DFT results

1. NbWMo2Ge8 (space group Pmmm): PBEsol density of states within about 0.4 eV of the Fermi level 0.292 states/eV per atom